Computed values

ThMnI6 [R3, rhombohedral], anion: I | r2SCAN+rVV10 | ΔE_rxn for hydrolytic decomposition yielding HI: 0.19 eV per H₂O